{"formula": "OH-terminated amorphous SiO₂ (4.1 OH nm⁻²)", "case": "tricarbonyl(trimethylenemethane)ruthenium adsorbed on a full inhibitor layer of (3-aminopropyl)triethoxysilane (bound by APTES + H* → SiC7H18NO2* + C2H6O; 1.4 per nm²), 1.45 nm² cell", "xc": "HSE06-D3(BJ)//r2SCAN+rVV10", "remark": "not checked against measurements; one patch of a glass that a learned potential made; the slab has a lower form", "adsorption energy of the intact molecule, negative when bound [eV]": -0.64}